compound	symmetry	case	theory	remark	result
YbCoC2	Amm2	-	r²SCAN	-	dNN(C–C) 1.37 angstrom; closest Co–C contact distance 1.90 angstrom; closest Yb–C contact distance 2.61 angstrom
CuRh0.767Ga0.233O2	R-3m	randomly mixed alloy	HSE	-	theoretical energy band gap 2.6 eV
monoclinic HfO2	-	Sn substituting for Hf paired with La substituting for Hf (Sn_Hf–La_Hf)	PBE0	the host may rearrange around La_Hf(+2)	binding energy (energy released on pairing) for (La_Hf-Sn_Hf)^{2+} from La_Hf^{2+} + Sn_Hf^{0} 0.43 eV
moganite (O2Si)	C2/c	Al substituting for Si (Al_Si), at (0.17, 0.25, 0.15), Wyckoff 8f	r²SCAN with HSE06 band edges	further charges may be stable	no. of unpaired electrons for defect charge 0 1; no. of unpaired electrons for defect charge -1 0.00